Calculated properties

With r²SCAN, we obtain for the (10-10) surface of LuAuIn (P-62m) (20.0 Å film) a work function of 3.82 eV.
With GGA-PBEsol, we obtain for the (110) surface of MgScRhZn (F-43m) (4.5 Å film) a work function of 3.40 eV.
With r²SCAN, we obtain for the (110) surface of Fe4Ir (I4/m) (13.7 Å film) a work function of 3.83 eV.
With r²SCAN+D3(BJ)-ATM+SOC, we obtain for a Ru3B(110) slab (Cmcm) (t_film = 13.3 Å) a work function of 4.40 eV.
With GGA-PBEsol, we obtain for a TiNb10(001) slab (C2/m) (t_film = 6.2 Å) a work function of 3.89 eV.
Calculations on a SrAu2AgZn2(11-20) slab (P-3m1) (t_film = 8.9 Å) with r²SCAN+D4 yield a work function of 3.75 eV.
Calculations on the (110) surface of Mn2FeGa (Fm-3m) (8.2 Å film) with SOGGA yield a work function of 4.60 eV.
Calculations on a CaCo2As2(100) slab (P4/nmm) (t_film = 8.1 Å) with GGA-PBEsol yield a work function of 4.00 eV.
Calculations on the (11-20) surface of ScRu2CoGa4 (R-3m) (8.5 Å film) with r²SCAN+rVV10 yield a work function of 4.56 eV.
Calculations on a NiAl2(100) slab (I4/mmm) (t_film = 8.0 Å) with HSE yield a work function of 4.67 eV.
With r²SCAN, we obtain for a Sc4SiTe3(100) slab (I4/mmm) (t_film = 14.2 Å) a work function of 3.38 eV.
With GGA-PBEsol, we obtain for a (110)-oriented film of CaLa4Au5 (slab thickness ca. 10 Å, Miller indices {110} in the underlying cubic lattice, Y substitution at the outermost Ca positions) a work function of 2.91 eV.
Calculations on the (11-20) surface of CaYS2 (P63/mmc) (9.7 Å film) with HSE yield a work function of 2.55 eV.
With HSE, we obtain for a Ni3Sb(100) slab (I4/mmm) (t_film = 9.2 Å) a work function of 4.64 eV.
With rVV10, we obtain for a sheet of 1T-Ta2CS2 (P-3m1) (2 layers) a work function of 5.54 eV.
Calculations on a (100)-oriented film of LaZnGa3 (around 9 angstroms thick, outermost gallium swapped out for indium) with MVS yield a work function of 4.09 eV.
Calculations on a Pd2AuZn(110) slab (Fm-3m) (t_film = 4.4 Å) with HSE yield a work function of 4.97 eV.
With TASK, we obtain for a (001)-oriented film of Sr2PdIn2 (around 11 Å in thickness, indices relative to the ordered structure's axes) a work function of 2.73 eV.
Calculations on a CsSnBi(10-10) slab (P63mc) (t_film = 7.9 Å) with GGA-PBEsol yield a work function of 3.20 eV.
With r²SCAN, we obtain for a (010)-oriented film of La2C2O (around 9 Å in thickness, indices relative to the ordered structure's axes, outermost C exchanged for B) a work function of 3.07 eV.
With WC, we obtain for a BaPt2InSn(010) slab (P21/m) (t_film = 7.0 Å) a work function of 3.12 eV.
With r²SCAN+D3(BJ), we obtain for the (010) surface of BaMgAl2Si (Imm2) (9.2 Å film) a work function of 3.34 eV.
With TASK, we obtain for an InSbSe2(11-20) slab (R-3m) (t_film = 6.2 Å) (remark: doubtful) a work function of 3.50 eV.
Calculations on a Ni2AuCu8(001) slab (C2/m) (t_film = 5.5 Å) with vdW-DF3-opt1 yield a work function of 4.79 eV.